magnesium indium nitride (Mg₂InN) (space group P6₃/mmc), (11-20) face, film 8.0 angstroms in thickness | HSE06 (remark: doubtful: it includes the strain energy of another functional's geometry) | E_surf 1.16 J m-2
Mg2PdSn2 (space group I41/amd), (001) surface, 9.8 Å film | HSE06 (remark: doubtful) | N(E) within ~0.2 eV of E_F 0.359 states/eV per atom
Ti₈CO₄ (space group P-4m2), neutral vacancy on the Ti sublattice (next to 4 O), 26-atom simulation cell, with respect to the elemental phases | PET-OMat-S (machine-learned potential) | formation energy E_f 1.16 eV
MnPt₄Co₄ intermetallic (space group I4/mmm) | HSE06 | N(E) within ~0.4 eV of E_F 0.377 states/eV per atom | spin polarization near the Fermi level -0.86 % | largest single-site spin moment (m_max) 4.175 μB
indium vanadate-I, Ta substituting for vanadium (site 1 of 2), 1 out of 4 | r2SCAN | energy of substitution -1.34 eV
MnCo₃Ga₂ intermetallic (space group P-3m1), neutral Ga on the Mn site, simulation box of 36 atoms | r2SCAN (remark: doubtful) | N(E) within ~0.4 eV of E_F 0.567 states/eV per atom | spin polarization near the Fermi level 11.42 % | net spin magnetic moment per cell 26.43 μB | largest single-site spin moment (m_max) 3.341 μB
Zr3IrRhAuZn3 (space group P3), Al substituting for Zn, 1 in 9 | HSE06 | N(E) within ~0.4 eV of E_F 0.475 states/eV per atom
PdAu₇ intermetallic (space group Fm-3m) | WC | formation enthalpy -0.04 eV/atom
yttrium hafnium nitride (Y₂HfN₃) (space group P-3m1) | HSEsol | N(E) within ~0.4 eV of E_F 0.159 states/eV per atom
W₂SnS₄Se₂ (space group P1), As substituting for S (site 4 of 4), 1 out of 16 | N12 (remark: doubtful: it includes the strain energy of another functional's geometry) | energy of substitution 1.19 eV
Cd₂Hg₂STe₃(11-20) slab (space group R3m), film 6.7 angstroms in thickness | HSEsol (remark: doubtful: it includes the strain energy of another functional's geometry) | E_surf 0.23 J m-2
Heusler MnCo2Sb (space group Fm-3m) | SevenNet-0 (machine-learned potential) | volume per atom 13.6 A^3/atom
ruthenium rhodium aluminum silicide (RuRhAlSi) (space group F-43m), (110) face, film 10.4 angstroms in thickness | PBEsol | E_surf 1.79 J m-2
chalcopyrite copper gallium selenide(110) slab, film 7.9 angstroms in thickness | PBEsol+D3 | E_surf 0.70 J m-2
Nb₃WMo₂ intermetallic, thin film exposing the (010) face, film thickness ca. 8 Å, Miller indices {100} referred to the underlying tetragonal lattice | HSE06 | calculated E_g 0.00 eV
strontium copper tantalum sulfide (SrCuTaS₄) (space group P2₁/m), (100) face, film 11.1 angstroms in thickness | PBEsol | E_surf 1.17 J m-2
MgSnO3 (space group R3c), (11-20) surface, 5.3 Å film | HSE06 | mean nearest-neighbour distance 1.979 angstrom | film thickness measured between the outermost atomic centers 4.556 angstrom | min. internuclear distance 1.904 angstrom
WMo4S10 (space group Cm), sheet, 2 layers | HSE12 (remark: doubtful) | electron affinity (EA) 4.19 eV
calcium gold antimonide (CaAuSb) (space group P6₃mc), (11-20) face, film 4.6 angstroms in thickness | HSE06 (remark: doubtful: it includes the strain energy of another functional's geometry) | E_surf 0.77 J m-2
titanium molybdenum tantalum carbide (TiMoTaC₃) (space group C2/m), (010) face, film 4.6 angstroms in thickness | MS-PBEl | calculated E_g 0.00 eV
Sc3Ru2NiSn3 (space group P-62m), (10-10) surface, 12.8 Å film | r2SCAN | mean nearest-neighbour distance 2.674 angstrom | film thickness measured between the outermost atomic centers 11.22 angstrom | min. internuclear distance 2.609 angstrom
tin selenide (Sn₃Se₄), atomically thin sheet | SCAN+rVV10 | E_vac − E_F 5.32 eV
Sn5Ge5Si2 (space group P3m1), Al substituting for Ge (site 1 of 5), 1 in 15 | HSE06 | calculated occupied-unoccupied gap 0.000 eV
Nb4WC2N3 (space group P-6m2), Hf substituting for W, 1 in 4 | PBEsol | N(E) within ~0.4 eV of E_F 0.356 states/eV per atom